Simulation summary

Compound & Case & Functional & Remark & Total energy relative to the AbbA BccB-stacked bilayer [meV per unit cell] & vdW gap d$_{vdW}$ (atomic plane to atomic plane) [Å] & Electrostatic potential difference (vacuum above minus vacuum below) [mV] \\
\hline
bilayer of GaSe-type Ga2SSe (S-Ga-Ga-Se from the bottom) on GaSe in AbbA AbbA stacking & sites labeled bottom to top, uppercase for anions and lowercase for cations, strained to the same lattice parameter & r2SCAN+rVV10 & not checked against measurements & 68.18 & 3.903 & 236.2 \\